## a Si dangling bond (backed by three O) near the interface of SiO2 on Si(001), 3.1 Å into the amorphous SiO2 from interface 1, total charge 0, reaction: Si• + HF → Si-F + H
HSE results
remark: one path at one site in one model; not checked against measurements
formation energy of the initial state from the neutral dangling bond and gas-phase HF: -0.31 eV
TS energy referenced to the separated reactants, neutral dangling bond and gas-phase HF: 0.63 eV
reaction energy referenced to isolated reactants, with the products fully separated: -1.07 eV